Calculated properties

Within DD-r²SCANH with spin-orbit coupling, Cs1 Cu1 Se3 Zr1 in Cmcm is found to have a calculated band gap of 1.13 eV.